DFT results

We ran DFT-r2SCAN on LiCrGeO4 (P4_122, tetragonal) and found that its modulus of rigidity is 87 GPa and its Young's modulus of elasticity is 218 GPa.
We ran DFT-r2SCAN on Sr2Si5N8 (Pmn2_1, orthorhombic) and found that its modulus of rigidity is 97 GPa and its Young's modulus of elasticity is 245 GPa.